With LDA, we obtain for FeSb2 (space group I4/mcm) a density of states within about 0.2 eV of the Fermi level of 0.833 states/eV per atom, a spin polarisation near the Fermi level of -42.09 % and a largest spin moment on one atom of 2.329 μB. With MACE-MPA-0 (machine-learned potential), we obtain for Zr3Sc (space group Pmm2) a volume of 23 Å³ per atom.